DFT results

Compound & Case & Method & Remark & E$_{vac}$ − E$_{VBM}$ [eV] \\
\hline
WMoVSe$_6$ & neutral Mo on the Se site (next to 2 Mo and 1 W) in a sheet, 27-site supercell & PBEsol & doubtful & 4.76 \\